formula	symmetry	system	method	remark	result
4H-carborundum	P63mc	Gd substitutional on C, lattice site of multiplicity 2 and Wyckoff letter a, bonded to 4 Si, bond lengths averaging 1.89 Å	DD-RSH-CAM	a further charge may be stable; a charge may not be stable; this method missed its lab check	highest stable charge 5 e
amorphous In-Ga-Zn oxide (In:Ga:Zn = 4:1:1)	-	In atom (bonded to 5 O; 2.77 Å from the defect) at an O vacancy (charge +2; the missing O was bonded to 3 In and 1 Zn; nearest metals Zn at 2.1 Å, In at 2.4 Å, In at 2.7 Å, In at 2.8 Å and Ga at 3.2 Å)	LAK on r²SCAN geometries	such values missed their lab check, which had only other elements; a learned potential made the glass; includes a lasting rearrangement of the glass	quadrupole coupling C_Q of ¹¹⁵In 243 MHz
gas-phase reaction V(nPr)4 → VH(nPr)3 + propene	-	-	ωB97M(2)//PBE0-D3(BJ)	not checked against measurements	reaction enthalpy at 298 K 125.9 kJ/mol
N2H4(ads) on NH-precovered Rh(111) with a NH areal density of 7.9 × 10^14 cm⁻²	-	slab cell with a surface area of 1.01 nm²	RPBE//rev-vdW-DF2	the same calculation in rev-vdW-DF2 missed its lab check on clean surfaces; the layer rearranges into a higher form than its reference, and a lower one may exist	adsorption energy (negative if bound) 0.47 eV; change in adsorption energy from the clean surface (positive if weaker) 1.07 eV
In-Ga-Zn oxide (amorphous, 2:2:1 metal atomic ratio)	-	O atom (bonded to 1 In, 1 Ga and 1 Zn; 2.74 Å from the defect) at interstitial H (charge +1; as a hydroxyl; nearest metals Ga at 2.3 Å, Ga at 2.5 Å, Zn at 2.6 Å, In at 2.7 Å and Zn at 3.2 Å)	LAK on r²SCAN geometries	such values missed their lab check; a learned potential made the glass	quadrupole coupling C_Q of ¹⁷O 5.15 MHz
methylated a-SiO2 (SiOCH model) with 2.8 Si-CH3 and 1.4 OH per nm²	-	reaction O-H* + Ru(cymene)(chd) → O-Ru(cymene)(chd·H)* (Ru(cymene)(chd) = (1,3-cyclohexadiene)(p-cymene)ruthenium), in-plane cell area 1.45 nm²	r²SCAN+rVV10	one patch of a glass that a learned potential made; the slab may have a lower form	length of the new H-C bond in the product 1.09 Å; length of the new Ru-O bond in the product 2.15 Å
amorphous Ga-Zn oxide (Ga:Zn = 1:1)	-	Zn atom (neighbours O at 1.87, 1.92 and 1.97 Å; nearest metal Ga at 2.90 Å; 2.08 Å from the defect) at an O vacancy (charge +1; the missing O was bonded to 1 Ga and 2 Zn; nearest metals Ga at 1.8 Å, Zn at 2.1 Å, Zn at 2.2 Å, Ga at 2.9 Å and Ga at 3.3 Å)	HSE06 on r²SCAN geometries	not checked against measurements; a learned potential made the glass; the isotropic part lacks core polarization; this form is never the stable one in HSE06	isotropic ⁶⁷Zn hyperfine coupling 172 MHz; principal ⁶⁷Zn hyperfine value (smallest in size) 163 MHz; principal ⁶⁷Zn hyperfine value (middle in size) 165 MHz; principal ⁶⁷Zn hyperfine value (largest in size) 189 MHz
(0001) face of graphite	-	one impact of a neutral 14 eV Ar atom, incident axis tilted 45° from the surface normal, two top-layer C atoms 2.00 and 1.01 Å off axis, slab T = 0 K, at the time step of largest force on the projectile	r²SCAN+rVV10 on r²SCAN geometries	not checked against measurements; one trajectory, not a mean	potential energy (relative to the slab at rest and the projectile far away) 5.18 eV
bare (100) face of TiN vs. amorphous SiO2 with 4.1 OH per nm²	-	initial uptake of RuO4 after the inhibitor 1,3-dimethylimidazol-2-ylidene (100 Pa; a full layer wherever it stays), p_precursor = 10 Pa	transition-state theory on rev-vdW-DF2//r²SCAN+rVV10 (no better than guessing on published processes)	this method missed its lab check on sticking probabilities; first steps on ideal surfaces, not a film's selectivity; one patch of a glass that a learned potential made; the slab has a lower form; this approach missed its lab check on selectivity; uptake on SiO2 may be too high; uptake on TiN(100) is rough	log10 of the uptake rate on TiN(100) over that on SiO2 (150 °C) 11.0; log10 of the uptake rate on TiN(100) over that on SiO2 (250 °C) 9.6
aqueous cleavage of the Si-O bond of Si(CH2Cl)(OH)2-OSiH3 (a cluster model of a low-k film or a silane's monolayer) by HF with H3O⁺	-	explicit solvation by 3 extra waters, 1 molar etchant in preassociated form, associative channel, distinct from the lowest channel identified	r²SCAN-D4/SMD//B3LYP-D4	this method missed its lab check; the vibrations don't confirm a saddle	Gibbs energy barrier at 25 °C (largest rise from the reactants or any minimum reached first) 66.2 kJ/mol
In-Ga-Zn oxide (amorphous, 1:1:4 metal atomic ratio)	-	O atom (bonded to 1 In, 1 Ga and 2 Zn at 1.86 to 2.46 Å), defect-free, melt-quenched sample 4	LAK on r²SCAN geometries	such values missed their lab check; a learned potential made the glass	quadrupole coupling C_Q of ¹⁷O -2.92 MHz
CH2NH* → CH2N* + H* on the Si-terminated (10-11) surface of hexagonal MoSi2	-	-	harmonic transition-state theory on RPBE//rev-vdW-DF2	-	log10 of the forward rate constant in s⁻¹ (200 °C) 1.3; log10 of the forward rate constant in s⁻¹ (300 °C) 3.5; log10 of the forward rate constant in s⁻¹ (400 °C) 5.1; log10 of the backward rate constant in s⁻¹ (300 °C, per site at unit coverages) 5.7; log10 of the reaction probability per collision from the gas (300 °C) -3.7
elementary step MoO2F2* + * → MoOF2* + O* on Mo(321)	-	-	optB88-vdW//rev-vdW-DF2	this method puts whole depositions too far uphill	reaction energy (each species adsorbed separately) -0.31 eV
gas-phase reaction MoCl(NMe2)4 → Mo(NMe2)4 + Cl	-	-	ωB97M(2)//PBE0-D3(BJ)	the functionals disagree widely	bond dissociation enthalpy at 298 K 292.0 kJ/mol
monoclinic (P21/c) HfO2 with Er on 12.5% of the cation sites and compensating vacancies on 3.12% of the O sites	-	stress-free, one quasi-random Hf28Er4O62 cell	GGA-PBEsol	not checked against measurements	shortest edge of the pseudocubic cell 5.143 Å; middle edge of the pseudocubic cell 5.191 Å; longest edge of the pseudocubic cell 5.300 Å
gaseous HfI2	-	-	PBE0-D3(BJ)	-	Hf-I distance (centre to ligand) 2.672 Å; intrinsic atomic orbital charge on the central Hf 0.58 e; Bader charge on the central Hf 1.21 e